hybrid DFT (HSE06) predicts that melt-quenched amorphous 71.4Al2O3–19La2O3–9.5SiO2 (mol%) (remark: a learned potential made the glass) has a calculated gap with tail states of 5.34 eV. hybrid DFT (HSE06) predicts that amorphous Si45Y36Al19 oxide (remark: a learned potential made the glass) has a calculated gap with tail states of 5.62 eV. DFT (r2SCAN) gives melt-quenched amorphous 43.5La2O3–30.4Al2O3–26.1SiO2 (mol%) (remark: a learned potential made the glass) a calculated gap with tail states of 4.24 eV. hybrid DFT (HSE06) predicts that melt-quenched amorphous 30.3Al2O3–50.2SiO2–19.5Y2O3 (mol%) (remark: a learned potential made the glass) has a calculated gap with tail states of 5.79 eV. hybrid DFT (HSE06) predicts that amorphous Si53.5Al40.5Ti6 oxide (remark: a learned potential made the glass) has a calculated gap with tail states of 4.34 eV. hybrid DFT (HSE06) predicts that melt-quenched amorphous 74.2MgO–22Al2O3–3.8Sc2O3 (mol%) (remark: a learned potential made the glass) has a calculated gap with tail states of 4.56 eV. hybrid DFT (HSE06) gives melt-quenched amorphous 55.4MgO–23.6Al2O3–11.5Ta2O5–9.5SiO2 (mol%) (remark: a learned potential made the glass) a calculated gap with tail states of 5.32 eV. hybrid DFT (HSE06) gives melt-quenched amorphous 64.9MgO–23.6Al2O3–11.5Ta2O5 (mol%) (remark: a learned potential made the glass) a calculated gap with tail states of 5.07 eV. DFT (r2SCAN) predicts that melt-quenched amorphous 33.3Al2O3–48MgO–18.7SiO2 (mol%) (remark: a learned potential made the glass) has a calculated gap with tail states of 3.98 eV. hybrid DFT (HSE06) predicts that amorphous Si46Y27Al16.5Ta10.5 oxide (remark: a learned potential made the glass) has a calculated gap with tail states of 5.41 eV. DFT (r2SCAN) gives melt-quenched amorphous 58.7SiO2–28.6Al2O3–12.7Y2O3 (mol%) (remark: a learned potential made the glass) a calculated gap with tail states of 4.40 eV. hybrid DFT (HSE06) gives amorphous Ta44Si36La20 oxynitride with 40% N (remark: a learned potential made the glass) a calculated gap with tail states of 3.47 eV. hybrid DFT (HSE06) predicts that melt-quenched amorphous 44.4Al2O3–41.3SiO2–14.3Y2O3 (mol%) (remark: a learned potential made the glass) has a calculated gap with tail states of 5.20 eV. hybrid DFT (HSE06) gives amorphous Si43.5Al40.5Sr16 oxide (remark: a learned potential made the glass) a calculated gap with tail states of 5.50 eV. DFT (r2SCAN) predicts that melt-quenched amorphous 37.9Al2O3–48.5SiO2–13.6La2O3 (mol%) (remark: a learned potential made the glass) has a calculated gap with tail states of 4.50 eV. hybrid DFT (HSE06) gives melt-quenched amorphous Si0.545Al0.405Y0.05O1.289N0.322 (remark: a learned potential made the glass) a calculated gap with tail states of 4.69 eV.